Calculated properties

α-cristobalite SiO₂(101) with a single-silanol density of 4.9 nm⁻², band of the torsion of OH bonded to Si (one mode per cell) at the reacting site before the step O-HfCl3* + tBuOH → O-HfCl2(OtBu)* + HCl (earlier: HfCl4 binds at O-H and loses Cl as HCl), A_cell = 1.6 nm² by r2SCAN+rVV10 (remark: such values missed their lab check in r2SCAN+rVV10) → harmonic vibrational frequency 509 1/cm, vibrational wavenumber in the harmonic approximation with hydrogen exchanged for deuterium 369 1/cm